Computed values

Formula; Symmetry; System; Method; Net spin on the atom (in its Voronoi cell) [electrons]
4H-SiC; P63mc; F on C's site next to vanadium (V, which isn't a vacancy) on Si's site, 4H polytype, charge 0, spin 1, on the hexagonal site of Si and the quasi-cubic site of C, about Cs symmetry, nucleus: F with 1 Si at 1.65 Å and 1 V at 1.95 Å, part of the defect, 1.95 Å from the atom with the most spin; r²SCAN on HSE06 geometries; 0.048